SiSbSe3 (space group R-3) / PBEsol+D3(BJ) / formation energy -0.30 eV/atom
V3WSi2C2 (space group P3m1, #156) / MS-PBEl / formation energy -0.37 eV/atom
V2Ir3In (space group P4/mmm) / r2SCAN+SOC / formation energy -0.42 eV/atom
Cr2AlB (space group P63/mmc) / HSE / formation energy 0.34 eV/atom
MgPtGa3 (space group I4mm, #107) / PET-OMAD-S (machine-learned potential) / formation energy -0.44 eV/atom
AuPO4 (space group I-4, #82) / HSE / formation energy -1.31 eV/atom
HfSiC2 (space group Pmc21, #26) / BLYP / formation energy -0.30 eV/atom
YN2 (space group C2/c, #15) / GAM / formation energy -0.43 eV/atom
Mg2AgGaTe4 (space group I-42m, #121) / PET-OMAD-S (machine-learned potential) / formation energy -0.51 eV/atom
InGa2BAs4 (space group R3m, #160) / MACE-MPA-0 (machine-learned potential) / formation energy -0.03 eV/atom
Sc2GaAl3N6 (space group P3m1, #156) / N12 / formation energy -1.08 eV/atom
Sn4SSe2Te (space group R3m) / r²SCAN / formation energy -0.37 eV/atom
IrNiSi4 (space group R-3m, #166) / LDA / formation energy -0.50 eV/atom
NaLiCdO2 (space group P3m1, #156) / GGA-PBEsol / formation energy -1.37 eV/atom
Ta3Ge2Si4 (space group C222) / LDA (remark: doubtful: it includes the strain energy of another functional's geometry) / formation energy -0.46 eV/atom
Y6InBiCO (space group F-43m, #216) / AM05 (remark: doubtful: it includes the strain energy of another functional's geometry) / formation energy -1.05 eV/atom
ZrVNb2N4 (space group Pmm2, #25) / WC (remark: doubtful: it includes the strain energy of another functional's geometry) / formation energy -1.37 eV/atom
TiSn2S5Se (space group P3m1, #156) / r2SCAN+D3(BJ) / formation energy -0.87 eV/atom
NiCrF6 (space group R-3, #148) / r²SCAN (remark: not the ground state) / formation energy -2.56 eV/atom
ordered In0.5Al0.5YN2 (space group I-4, #82) / GGA-PBEsol / formation energy -1.05 eV/atom
Ag4Cu (space group Immm, #71) / GGA-PBEsol / formation energy 0.06 eV/atom
CaHgAsCl (space group R-3m, #166) / r2SCAN+D3(BJ) / formation energy -1.32 eV/atom
SiTeS4 (space group P2/m, #10) / rev-vdW-DF2 / formation energy -0.29 eV/atom
Ta2Ge (space group I4/mmm) / GGA-PBEsol / formation energy -0.20 eV/atom